At the r2SCAN meta-GGA level, CaBaGeO4 (P21/m) shows a Pugh ratio (K/G) of 2.41, a longitudinal sound velocity vL of 4.62 km s⁻¹, a transverse sound velocity of 2.39 km s⁻¹, a mean acoustic wave velocity of 2.67 km s⁻¹, a T_Debye of 315 K and a lower limit of lattice thermal conductivity of 0.82 W/(m K). According to r2SCAN meta-GGA, Ir2TiSn (I4/mmm) (remark: metallic, and in good metals electrons carry most of the heat) has a Pugh ratio (K/G) of 2.34, a longitudinal sound velocity vL of 5.05 km s⁻¹, a transverse sound velocity of 2.63 km s⁻¹, a mean acoustic wave velocity of 2.95 km s⁻¹, a T_Debye of 350 K and a lower limit of lattice thermal conductivity of 0.92 W/(m K). According to r2SCAN meta-GGA, delafossite RhAgO2 has a Pugh ratio (K/G) of 4.19, a longitudinal sound velocity vL of 5.23 km s⁻¹, a transverse sound velocity of 2.23 km s⁻¹, a mean acoustic wave velocity of 2.52 km s⁻¹, a T_Debye of 321 K and a lower limit of lattice thermal conductivity of 0.99 W/(m K). At the r2SCAN meta-GGA level, Ir2SmB2 (Fddd) (remark: metallic, and in good metals electrons carry most of the heat) shows a Pugh ratio (K/G) of 3.90, a longitudinal sound velocity vL of 4.72 km s⁻¹, a transverse sound velocity of 2.06 km s⁻¹, a mean acoustic wave velocity of 2.33 km s⁻¹, a T_Debye of 283 K and a lower limit of lattice thermal conductivity of 0.82 W/(m K). According to r²SCAN+rVV10, AuAgTeSe3 (P21/m) has a Pugh ratio (K/G) of 2.05, a longitudinal sound velocity vL of 2.76 km s⁻¹, a transverse sound velocity of 1.50 km s⁻¹, a mean acoustic wave velocity of 1.67 km s⁻¹, a T_Debye of 170 K and a lower limit of lattice thermal conductivity of 0.37 W/(m K). At the r2SCAN meta-GGA level, skutterudite rhodium triphosphide (remark: metallic, and in good metals electrons carry most of the heat) shows a Pugh ratio (K/G) of 1.49, a longitudinal sound velocity vL of 7.81 km s⁻¹, a transverse sound velocity of 4.65 km s⁻¹, a mean acoustic wave velocity of 5.15 km s⁻¹, a T_Debye of 607 K and a lower limit of lattice thermal conductivity of 1.5 W/(m K). At the r2SCAN meta-GGA level, W2HoLiO8 (P2/c) shows a Pugh ratio (K/G) of 2.51, a longitudinal sound velocity vL of 4.32 km s⁻¹, a transverse sound velocity of 2.20 km s⁻¹, a mean acoustic wave velocity of 2.47 km s⁻¹, a T_Debye of 321 K and a lower limit of lattice thermal conductivity of 0.93 W/(m K). According to r²SCAN+U, VOF2 (vanadyl difluoride) (P1) has a Pugh ratio (K/G) of 0.66, a longitudinal sound velocity vL of 5.13 km s⁻¹, a transverse sound velocity of 3.64 km s⁻¹, a mean acoustic wave velocity of 3.94 km s⁻¹, a T_Debye of 506 K and a lower limit of lattice thermal conductivity of 1.3 W/(m K).